formula & space group & method & electronic heat capacity coefficient γel (r2SCAN functional) [mJ/(mol K²)] \\
\hline
Ti2Cu2Be15 & R-3m & r2SCAN with the coupling to phonons & 13.69 \\
SrPd2Ge & R-3m & r2SCAN with the coupling to phonons & 6.95 \\